Calculations on t-LaNbO4(001) surface (thickness t = 8.8 Å) with DFT-r2SCAN yield an ionization potential of 7.19 eV.
Calculations on a two-dimensional crystal of 2H-SnS2 (P-3m1, No. 164) (number of layers: 2) with DFT (LDA) yield an ionization potential of 6.82 eV. When SnS2 (P-3m1) is measured, the ionisation energy is 6.44 eV (single crystal, 300 K, slight surface contamination, possible band bending, XPS).
Calculations on the (001) surface of moganite (SiO2) (C2/c) (3.4 Å film) with TPSS yield an ionization potential of 8.44 eV. Measurements on SiO2 (amorphous) find an ionisation energy of 9.4 eV.
With PBE+D3, we obtain for the (111) face of Mg3P2 (magnesium phosphide) (Pn-3m, No. 224) (thickness t = 3.5 Å) an ionization potential of 3.95 eV.
Calculations on a (100)-oriented slab of GaAl2As3 (gallium aluminum arsenide) (thickness ≈ 10 Å, indexed as {110} in the underlying cubic cell, Sb substituted for the outermost As) with DFT-r2SCAN yield an ionization potential of 4.88 eV.
With DFT-HSE06, we obtain for ordered SnS0.5Se0.5(100) surface (Pmn21, No. 31) (thickness t = 6.2 Å) an ionization potential of 5.43 eV.
Calculations on Pb6S5Se(100) surface (C2/m, No. 12) (thickness t = 12.8 Å) with DFT-HSE06 yield an ionization potential of 4.93 eV.
Calculations on zinc-blende AlP(110) surface (F-43m, No. 216) (thickness t = 7.7 Å) with DFT-r2SCAN yield an ionization potential of 6.06 eV.
Calculations on the (100) face of Ta2O5 (tantalum oxide) (Pmmn, No. 59) (thickness t = 3.8 Å) with HSE06@PBE yield an ionization potential of 7.93 eV.
With rev-vdW-DF2, we obtain for a sheet of W2Se3Te (Pmn21) (2 layers) (remark: doubtful) an ionization potential of 4.63 eV.
Calculations on m-ZrO2(010) surface (thickness t = 10.5 Å) with HSE06@PBE yield an ionization potential of 4.83 eV.
Calculations on the (11-20) face of AgInTe2 (silver indium telluride) (R3m, No. 160) (thickness t = 4.7 Å) with DFT (LDA) yield an ionization potential of 5.53 eV.